Formula & Symmetry & Case & Theory & Result \\
\hline
Hf$_6$Zn$_7$ & R-3m & - & BLYP & mean density of states in a window of roughly ±0.4 eV centred on E$_F$ 0.857 states/eV per atom \\
Mg$_3$Hg$_3$Se$_5$Te & C2/m & - & BLYP & mean density of states in a window of roughly ±0.4 eV centred on E$_F$ 0.226 states/eV per atom \\
VRh & Pmma & in the unit cell of TaRh & PBEsol & mean density of states in a window of roughly ±0.4 eV centred on E$_F$ 1.366 states/eV per atom; VRH shear modulus G 51.16 GPa; Young's modulus (Voigt–Reuss–Hill average) 133.6 GPa; Poisson's ratio ν$_H$ in the Hill approximation 0.305; longitudinal sound speed in the polycrystalline material 4.690 km s⁻¹; v$_t$ (polycrystal) 2.482 km s⁻¹ \\
Zn$_2$SnAs$_3$ & Cm & Cm configuration & N12 & mean density of states in a window of roughly ±0.4 eV centred on E$_F$ 0.393 states/eV per atom \\
NiPtCo$_6$ & P4/nmm & - & PBEsol & mean density of states in a window of roughly ±0.4 eV centred on E$_F$ 1.127 states/eV per atom; spin polarisation near the Fermi level -59.43 %; maximum local spin moment 1.693 Bohr magnetons \\
NbW3S7Se & P3m1 & +0.75% biaxial strain in the (0001) plane & rev-vdW-DF2 & mean density of states in a window of roughly ±0.4 eV centred on E$_F$ 0.214 states/eV per atom; energy difference ΔE with respect to the unstrained lattice 1.478 meV atom⁻¹; mean biaxial stress (tension positive) 1.916 GPa \\
TaTiAl$_{10}$ & R-3 & biaxially strained by -1.5% in the (11-20) plane & LDA & mean density of states in a window of roughly ±0.4 eV centred on E$_F$ 0.447 states/eV per atom \\
TaIr$_3$ & R-3m & - & r2SCAN & mean density of states in a window of roughly ±0.4 eV centred on E$_F$ 0.365 states/eV per atom; VRH shear modulus G 210.6 GPa; Young's modulus (Voigt–Reuss–Hill average) 526.3 GPa; relative total energy (Pm-3m phase taken as zero) 7.04 meV atom⁻¹; Poisson's ratio ν$_H$ in the Hill approximation 0.249; longitudinal sound speed in the polycrystalline material 5.451 km s⁻¹ \\